{"formula": "Pt2AgGa", "sg": "Fmmm", "xc": "GGA-PBEsol", "DOS within ~0.4 eV of EF [states/eV per atom]": 0.267, "largest normal-mode wavenumber at the simulation cell's Brillouin-zone center [cm^-1]": 211.7}
{"formula": "Bi2RuAlO6", "sg": "R-3", "xc": "TM", "DOS within ~0.4 eV of EF [states/eV per atom]": 0.350, "spin polarization near the Fermi level [%]": -72.31, "highest spin magnetic moment among all atomic sites [μ_B]": 0.717}
{"formula": "Ca2HfZr3Ir4", "sg": "C222", "xc": "r²SCAN", "DOS within ~0.4 eV of EF [states/eV per atom]": 0.623, "largest normal-mode wavenumber at the simulation cell's Brillouin-zone center [cm^-1]": 262.3, "formation energy referenced to the I4/mmm phases of CaHf2Ir2 and CaZr2Ir2 [meV atom⁻¹]": 0.802}
{"formula": "Zr2TiNbGe2", "sg": "P-4m2", "xc": "vdW-DF2", "DOS within ~0.4 eV of EF [states/eV per atom]": 0.694, "formation energy referenced to the P4/nmm phases of ZrTiGe and ZrNbGe [meV atom⁻¹]": -11.25}
{"formula": "Sb4Se3", "sg": "R-3m", "xc": "r²SCAN+D3(BJ)", "DOS within ~0.4 eV of EF [states/eV per atom]": 0.098}
{"formula": "B2 RhIn", "xc": "r²SCAN", "DOS within ~0.4 eV of EF [states/eV per atom]": 0.490}
{"formula": "Ca2Ag3Au3Ga4", "sg": "Imm2", "xc": "LDA", "DOS within ~0.4 eV of EF [states/eV per atom]": 0.330}
{"formula": "CaMnRhAs2", "sg": "F222", "xc": "r²SCAN", "DOS within ~0.4 eV of EF [states/eV per atom]": 0.529, "largest normal-mode wavenumber at the simulation cell's Brillouin-zone center [cm^-1]": 291.6}
{"formula": "WP", "sg": "P-6m2", "xc": "HSE", "DOS within ~0.4 eV of EF [states/eV per atom]": 0.311}
{"formula": "Sc4ZrZn", "sg": "P4/mmm", "xc": "LDA", "DOS within ~0.4 eV of EF [states/eV per atom]": 1.369}
{"formula": "V3Cr4W5", "sg": "Imm2", "xc": "r²SCAN+rVV10", "DOS within ~0.4 eV of EF [states/eV per atom]": 0.540, "formation energy referenced to the Fm-3m phases of VW3 and VCr3 [meV atom⁻¹]": 46.90}
{"formula": "Nb4SiGe3Se4", "sg": "I-42m", "xc": "LDA", "DOS within ~0.4 eV of EF [states/eV per atom]": 0.475}
{"formula": "Sr2Ir2SnSi", "sg": "P4mm", "xc": "LDA", "DOS within ~0.4 eV of EF [states/eV per atom]": 0.545}
{"formula": "Ta3Sn", "sg": "Cmmm", "xc": "SOGGA", "DOS within ~0.4 eV of EF [states/eV per atom]": 0.694}
{"formula": "LaRhGa", "sg": "Amm2", "xc": "HSE", "DOS within ~0.4 eV of EF [states/eV per atom]": 0.562}
{"formula": "MgIn2Sc3Cu6", "sg": "Immm", "xc": "GGA-PBEsol", "DOS within ~0.4 eV of EF [states/eV per atom]": 0.477, "GH [GPa]": 47.21, "aggregate Young's modulus Y (VRH) [GPa]": 122.8, "largest normal-mode wavenumber at the simulation cell's Brillouin-zone center [cm^-1]": 290.6, "formation energy referenced to the Fm-3m phases of MgScCu2 and InScCu2 [meV atom⁻¹]": 3.367, "Hill-averaged Poisson ratio": 0.301}
{"formula": "Pt3Si2", "sg": "Cmcm", "xc": "HISS", "DOS within ~0.4 eV of EF [states/eV per atom]": 0.250}
{"formula": "LaPdHgGa2", "sg": "F222", "xc": "BEEF-vdW", "DOS within ~0.4 eV of EF [states/eV per atom]": 0.648}
{"formula": "MnCo2Bi", "sg": "Immm", "xc": "GGA-PBEsol", "DOS within ~0.4 eV of EF [states/eV per atom]": 0.548, "spin polarization near the Fermi level [%]": -1.80, "largest normal-mode wavenumber at the simulation cell's Brillouin-zone center [cm^-1]": 221.7, "highest spin magnetic moment among all atomic sites [μ_B]": 3.509}
{"formula": "ordered Ni5Sn0.5Ge0.5", "sg": "C2/m", "xc": "GGA-PBEsol", "DOS within ~0.4 eV of EF [states/eV per atom]": 1.302, "spin polarization near the Fermi level [%]": -16.62, "GH [GPa]": 74.71, "aggregate Young's modulus Y (VRH) [GPa]": 200.3, "largest normal-mode wavenumber at the simulation cell's Brillouin-zone center [cm^-1]": 304.5, "highest spin magnetic moment among all atomic sites [μ_B]": 0.193}
{"formula": "Mg2Y2LuIn", "sg": "P-3m1", "xc": "r²SCAN", "DOS within ~0.4 eV of EF [states/eV per atom]": 0.703, "largest normal-mode wavenumber at the simulation cell's Brillouin-zone center [cm^-1]": 241.6, "formation energy referenced to the P-3m1 phases of Mg2Y3In and Mg2Lu3In [meV atom⁻¹]": -4.520}
{"formula": "TaNbPt2Au8", "sg": "C2/m", "xc": "r²SCAN", "DOS within ~0.4 eV of EF [states/eV per atom]": 0.640}
{"formula": "KSe8", "sg": "I-4m2", "xc": "GGA-PBEsol", "remark": "doubtful: it relaxed to a cell whose proportions differ from the given one's by over 8%", "DOS within ~0.4 eV of EF [states/eV per atom]": 0.414, "largest normal-mode wavenumber at the simulation cell's Brillouin-zone center [cm^-1]": 294.2}
{"formula": "NbVF6", "sg": "I4/mmm", "case": "-0.5% uniaxial strain along [110]", "xc": "PBEsol+SOC", "DOS within ~0.4 eV of EF [states/eV per atom]": 0.522, "highest spin magnetic moment among all atomic sites [μ_B]": 2.270, "max. abs. orbital moment on a single atom [μ_B]": 0.119}
{"formula": "AgAu2In", "sg": "P4/mmm", "xc": "LDA", "DOS within ~0.4 eV of EF [states/eV per atom]": 0.287}
{"formula": "NiPtAu8", "sg": "P4/m", "xc": "r²SCAN", "remark": "doubtful: the average over energy may be far from the value at the Fermi level itself, and can even change the other way", "DOS within ~0.4 eV of EF [states/eV per atom]": 0.563}
{"formula": "TiV2C2", "sg": "C2/m", "xc": "rMS-RPBEl", "DOS within ~0.4 eV of EF [states/eV per atom]": 0.427}
{"formula": "Rh3CuAl2", "sg": "P4/mmm", "xc": "HSE", "DOS within ~0.4 eV of EF [states/eV per atom]": 0.322}
{"formula": "Zn4Sn2TeSe5", "sg": "C2/m", "xc": "GGA-PBEsol", "DOS within ~0.4 eV of EF [states/eV per atom]": 0.161, "GH [GPa]": 30.38, "aggregate Young's modulus Y (VRH) [GPa]": 79.09, "Hill-averaged Poisson ratio": 0.302, "speed of sound (longitudinal, polycrystalline) [km s⁻¹]": 4.034, "polycrystalline shear wave velocity [km s⁻¹]": 2.149}
{"formula": "NbPd2", "sg": "C2/m", "xc": "PBEsol+SOC", "DOS within ~0.4 eV of EF [states/eV per atom]": 0.631}
{"formula": "RuPd2PtGe2", "sg": "P-4m2", "xc": "r²SCAN", "DOS within ~0.4 eV of EF [states/eV per atom]": 0.666, "largest normal-mode wavenumber at the simulation cell's Brillouin-zone center [cm^-1]": 293.3}
{"formula": "PdBi2", "sg": "Pa-3", "xc": "SCAN+rVV10", "DOS within ~0.4 eV of EF [states/eV per atom]": 0.432}